Computed values

| Compound | Space group | Case | Method | Remark | Density of states within about 0.2 eV of the Fermi level [states/eV per atom] |
|---|---|---|---|---|---|
| MoAl | P4/nmm, #129 | (100) surface, 8.0 Å thin film | HSE | - | 0.747 |
| Cu₃Sn | P6₃/mmc, #194 | (11-20) surface, 5.5 Å thin film | HSE | - | 0.280 |
| Mg₄ZnIn₅ | P-1, #2 | (001) surface, 13.5 Å thin film | OFR2 | doubtful | 0.411 |
| AgAl | P4/mmm | (100) surface, 10.0 Å film | r2SCAN+SOC | doubtful | 0.306 |